At the r²SCAN level, chlorine replacing sulfur (Cl(S)) in cubic ordered ZnSe0.25S0.75 (No. 215) (chemically ordered alloy) shows a Bader charge of the Cl atom (defect charge +1) of -0.66 e and a Bader charge of the Cl atom (defect charge -1) of -0.69 e.